[PBEsol] BaMnP [P4/nmm, #129]: a = 3.772 angstrom, lattice constant c = 10.15 angstrom
[PBEsol] NdNi₂P₂ [I4/mmm, #139]: spin polarization P close to the Fermi level = 70.67 %, maximum site-projected spin moment = 3.082 μ_B